CsCdScO3 (space group Cmcm) | r2SCAN | mean Bader basin volume (Cs) 29.4 Å³ | mean Bader basin volume (Cd) 15.3 Å³ | mean Bader basin volume (Sc) 9.2 Å³ | mean Bader basin volume (O) 14.9 Å³
ZrTiRh6 (space group P63/mmc) | r2SCAN | mean Bader basin volume (Zr) 11.4 Å³ | mean Bader basin volume (Ti) 9.2 Å³ | mean Bader basin volume (Rh) 16.0 Å³